{"compound": "Al3Sc", "space_group": "No. 221", "system": "free-standing (100) slab, 0.61 nm thick,, 3 atomic layers, both faces Al-terminated, with 6 H atoms/nm² adsorbed in an ordered layer on the top face", "method": "PBEsol on rescaled r2SCAN geometries", "remark": "not checked against measurements", "surface binding energy per adsorbed H atom with respect to ½ H2 (negative if favourable, not ZPE-corrected) [eV]": -0.20}
{"compound": "CoSi2", "space_group": "No. 225", "system": "free-standing (100) slab, 0.71 nm thick,, 5 atomic layers, both faces Si-terminated, with 7.1 H atoms/nm² adsorbed in an ordered layer on the top face", "method": "r2SCAN", "remark": "not checked against measurements", "surface binding energy per adsorbed H atom with respect to ½ H2 (negative if favourable, not ZPE-corrected) [eV]": -0.64}
{"compound": "Ru", "space_group": "No. 194", "system": "free-standing (0001) slab, 0.64 nm thick,, 3 atomic layers, with 7.9 H atoms/nm² adsorbed in an ordered layer on the top face", "method": "PBEsol on rescaled r2SCAN geometries", "remark": "not checked against measurements", "surface binding energy per adsorbed H atom with respect to ½ H2 (negative if favourable, not ZPE-corrected) [eV]": -0.71}
{"compound": "Mo", "space_group": "No. 229", "system": "free-standing (111) slab, 0.73 nm thick,, 8 atomic layers, with 5.8 H atoms/nm² adsorbed in an ordered layer on the top face", "method": "r2SCAN", "remark": "not checked against measurements", "surface binding energy per adsorbed H atom with respect to ½ H2 (negative if favourable, not ZPE-corrected) [eV]": -0.84}
{"compound": "RuAl", "space_group": "No. 221", "system": "free-standing (111) slab, 0.78 nm thick,, 9 atomic layers, both faces Al-terminated, with 6.5 H atoms/nm² adsorbed in an ordered layer on the top face", "method": "RPBE on rescaled r2SCAN geometries", "remark": "not checked against measurements", "surface binding energy per adsorbed H atom with respect to ½ H2 (negative if favourable, not ZPE-corrected) [eV]": -0.71}
{"compound": "MoSi2", "space_group": "No. 139", "system": "free-standing (001) slab, 1.17 nm thick,, 9 atomic layers, both faces Si-terminated and cut 1.29 Å above the next Mo layer, with 9.7 H atoms/nm² adsorbed in an ordered layer on the top face", "method": "r2SCAN", "remark": "not checked against measurements", "surface binding energy per adsorbed H atom with respect to ½ H2 (negative if favourable, not ZPE-corrected) [eV]": -0.59}
{"compound": "CuAl2", "space_group": "No. 140", "system": "free-standing (110) slab, 0.57 nm thick,, 5 atomic layers, both faces Al-terminated and cut 1.35 Å above the next Al layer, with 4.9 H atoms/nm² adsorbed in an ordered layer on the top face", "method": "r2SCAN", "remark": "not checked against measurements", "surface binding energy per adsorbed H atom with respect to ½ H2 (negative if favourable, not ZPE-corrected) [eV]": -0.35}
{"compound": "NiSi", "space_group": "No. 62", "system": "free-standing (010) slab, 1.84 nm thick,, 11 atomic layers, with 3.5 H atoms/nm² adsorbed in an ordered layer on the top face", "method": "r2SCAN", "remark": "not checked against measurements", "surface binding energy per adsorbed H atom with respect to ½ H2 (negative if favourable, not ZPE-corrected) [eV]": -0.53}
{"compound": "Rh", "space_group": "No. 225", "system": "free-standing (100) slab, 0.76 nm thick,, 4 atomic layers, with 6.9 H atoms/nm² adsorbed in an ordered layer on the top face", "method": "RPBE on rescaled r2SCAN geometries", "remark": "not checked against measurements", "surface binding energy per adsorbed H atom with respect to ½ H2 (negative if favourable, not ZPE-corrected) [eV]": -0.41}
{"compound": "Ir", "space_group": "Fm-3m", "system": "free-standing 0.77 nm thick (100) film, 4 atomic layers, with 6.7 H atoms/nm² adsorbed in an ordered layer on the top face", "method": "PBEsol on rescaled r2SCAN geometries", "remark": "not checked against measurements", "surface binding energy per adsorbed H atom with respect to ½ H2 (negative if favourable, not ZPE-corrected) [eV]": -0.90}
{"compound": "NiAl", "space_group": "No. 221", "system": "free-standing (110) slab, 1.82 nm thick,, 9 atomic layers, with 8.6 H atoms/nm² adsorbed in an ordered layer on the top face", "method": "PBEsol on rescaled r2SCAN geometries", "remark": "not checked against measurements", "surface binding energy per adsorbed H atom with respect to ½ H2 (negative if favourable, not ZPE-corrected) [eV]": -0.50}
{"compound": "NbAs", "space_group": "No. 109", "system": "free-standing (100) slab, 0.69 nm thick,, 4 atomic layers, with 2.4 H atoms/nm² adsorbed in an ordered layer on the top face", "method": "PBEsol on rescaled r2SCAN geometries", "remark": "not checked against measurements", "surface binding energy per adsorbed H atom with respect to ½ H2 (negative if favourable, not ZPE-corrected) [eV]": -1.37}